Computed values

We ran r2SCAN on an O vacancy near the interface of orthorhombic HfO2(100) on amorphous SiO2 (1.8 Å into the orthorhombic HfO2 from interface 2, at a site bonded to 3 Hf) (remark: one site in one model; not converged with the cell's size; the same calculation in HSE06 missed its lab check) and found that its effective correlation energy U (charge +1) is 0.13 eV, its effective correlation energy U (charge 0) is 1.04 eV and its effective correlation energy U (charge -1) is -0.14 eV.
When N on O's site near the interface of amorphous HfO2 on amorphous InGa3Zn2O8 (1.1 Å into the amorphous HfO2 from interface 1, at a site bonded to 3 Hf) is calculated with HISS (remark: one site in one model; includes a wider rearrangement of the stack; not converged with the cell's size; the same calculation in HSE06 missed its lab check), the effective correlation energy U (charge +4) is 0.93 eV, the effective correlation energy U (charge +3) is -0.11 eV, the effective correlation energy U (charge +2) is -0.32 eV, the effective correlation energy U (charge +1) is -0.11 eV and the effective correlation energy U (charge 0) is -0.11 eV.
When interstitial O near the interface of SiO₂ on Si₀.₅Ge₀.₅(001) strained to Si (host a-SiO₂, depth from interface 1: 0.3 Å, bonded neighbors: 2 Si at q = 0, 2 Si at q = -2) is calculated with r2SCAN (remark: one site in one model; its rebonding leaves an atom further out short of a bond; the same calculation in HSE06 missed its lab check), the effective correlation energy U (charge 0) is 5.12 eV and the effective correlation energy U (charge -1) is -2.51 eV.
When a near-interface O interstitial at Al₂O₃ on GaN(0001) (3.2 Å into the GaN from interface 1, the Ga face, (0001), of GaN against Al2O3, bonded to 4 Ga at charge +2, bonded to 2 Ga + 1 N at charge 0) is calculated with HSE06 (remark: one site in one model; includes a wider rearrangement of the stack; the defect moves or rebonds away from this site; this method missed its lab check), the effective correlation energy U (charge +1) is -0.21 eV.